| compound | space group | method | remark | result |
|---|---|---|---|---|
| Nb2VMo5 | No. 139 | r²SCAN | - | calculated band gap E_g 0.00 eV |
| VFe4Ni3 | No. 71 | r²SCAN | - | ΔE_f -0.08 eV per atom |
| wurtz-kesterite Li2ZnSnSe4 | - | r²SCAN | - | shortest Zn–Se distance 2.45 Å; shortest Li–Se distance 2.54 Å; shortest Sn–Se distance 2.54 Å |
| fluorite-type PtGa2 | No. 225 | r²SCAN | metallic, and in good metals electrons carry most of the heat | κ_e (Wiedemann–Franz, 300 K) 67 W/m·K; Pugh's ductility index (B/G) 5.78; longitudinal sound velocity v_L 3.95 km/s; sound velocity v_T (shear mode) 1.48 km/s; mean sound speed 1.68 km/s; Debye temperature 193 K; minimum lattice thermal conductivity κ_min 0.57 W/m·K |
| LaMgZn4 | No. 191 | r²SCAN | - | CIELAB lightness L* 79; a* value 1; b* (CIELAB color) -4; CIE 1976 a,b chroma 4 |
| LaPdGa | No. 62 | r²SCAN | - | Fermi-level DOS projected onto La 5d orbitals (per eV per La atom) 0.56; Fermi-level DOS projected onto La 4f orbitals (per eV per La atom) 0.078; Fermi-level DOS projected onto Pd 4d orbitals (per eV per Pd atom) 0.12; Fermi-level DOS projected onto Ga 4s orbitals (per eV per Ga atom) 0.039; Fermi-level DOS projected onto Ga 4p orbitals (per eV per Ga atom) 0.43 |
| MnFe2Pd5 | Pbam | r²SCAN | - | ⟨V_Bader⟩(Mn) 10.7 Å3; ⟨V_Bader⟩(Fe) 11.1 Å3; ⟨V_Bader⟩(Pd) 16.5 Å3 |
| AlCrSnO6 | No. 102 | r2SCAN+U | - | shortest Cr–O distance 1.86 Å; shortest Al–O distance 1.89 Å; shortest Sn–O distance 2.02 Å |